First-principles data

| crystal | symmetry | functional | result |
|---|---|---|---|
| C8H12B2N4O5 | P21212 | r²SCAN+rVV10 | electron density of states mass 4.6 m_e; effective density of conduction states at 300 K 2.5e+20 per cm³; distance to the next conduction band 0.00 eV; hole mass 2.5 m_e; hole density of states mass 4.5 m_e; effective density of valence states at 300 K 2.4e+20 per cm³ |
| YHfCoAs2 | P63mc, hexagonal | DFT (r2SCAN) | electron density of states mass 2.3 m_e; effective density of conduction states at 300 K 9e+19 per cm³; distance to the next conduction band 0.06 eV; hole mass 0.44 m_e; hole density of states mass 1.4 m_e; effective density of valence states at 300 K 4.3e+19 per cm³ |
| Fr2ReBr6 | Fm-3m, cubic | r²SCAN+rVV10 | electron density of states mass 2.7 m_e; effective density of conduction states at 300 K 1.1e+20 per cm³; distance to the next conduction band of its spin 0.10 eV; hole mass 2.7 m_e; hole density of states mass 3.4 m_e; effective density of valence states at 300 K 1.6e+20 per cm³ |
| Ruddlesden–Popper K3Cd2F7 | I4/mmm | DFT (r2SCAN) | electron density of states mass 0.54 m_e; effective density of conduction states at 300 K 1e+19 per cm³; distance to the next conduction band 1.34 eV; hole mass 2.1 m_e; hole density of states mass 10 m_e; effective density of valence states at 300 K 8.1e+20 per cm³ |
| HfIrCuSn | F-43m, cubic | DFT (r2SCAN) | electron density of states mass 3.5 m_e; effective density of conduction states at 300 K 1.6e+20 per cm³; distance to the next conduction band 1.23 eV; hole mass 0.43 m_e; hole density of states mass 2.9 m_e; effective density of valence states at 300 K 1.3e+20 per cm³ |
| Ba3Y2UO9 | P-3m1, trigonal | DFT (r2SCAN) | electron density of states mass 31 m_e; effective density of conduction states at 300 K 4.4e+21 per cm³; distance to the next conduction band 0.77 eV; hole mass 1.8 m_e; hole density of states mass 5.7 m_e; effective density of valence states at 300 K 3.4e+20 per cm³ |
| CaSiN2 | Cmce | DFT (r2SCAN) | electron density of states mass 1.5 m_e; effective density of conduction states at 300 K 4.5e+19 per cm³; distance to the next conduction band 0.87 eV; hole mass 0.94 m_e; hole density of states mass 1.3 m_e; effective density of valence states at 300 K 3.8e+19 per cm³ |
| C4H5N2SCl | Cmcm, orthorhombic | r²SCAN+rVV10 | electron density of states mass 4.3 m_e; effective density of conduction states at 300 K 2.2e+20 per cm³; distance to the next conduction band 0.20 eV; hole mass 3.1 m_e; hole density of states mass 5.0 m_e; effective density of valence states at 300 K 2.8e+20 per cm³ |